amorphous InGaZnO4 (cooled at 270 K/ps), O atom (bonded to 1 In and 2 Ga; to 1 In, 2 Ga and 1 Zn without the defect; 3.42 Å from the defect) at an O vacancy holding one H (charge +1; as H on metal; the missing O was bonded to 1 In, 1 Ga and 2 Zn; nearest metals Ga at 1.9 Å, In at 2.2 Å, Zn at 2.3 Å, Zn at 2.5 Å and Zn at 3.6 Å) by r2SCAN meta-GGA (remark: such values missed their lab check; a learned potential made the glass; includes a lasting rearrangement of the glass) → oxygen-17 quadrupolar coupling C_Q 4.83 MHz, η_Q 0.17